Computed values

Q: What does rev-vdW-DF2 give for CH3C(CH)CH3 adsorbed on Cu(111)?
A: The nearest surface Cu distance from adsorbate C is 2.01 angstrom and the largest C-C bond length inside the adsorbate is 1.50 angstrom.